First-principles data

With optB88-vdW//rev-vdW-DF2, we obtain for bond scission in adsorbed SiH3I yielding SiH3* + I* on the Si/Ti-terminated (131) plane of the C54 polymorph of TiSi2 (Miller indices for a < b < c) (remark: not checked against measurements) a reaction energy at infinite separation of the adsorbed species of -1.10 eV.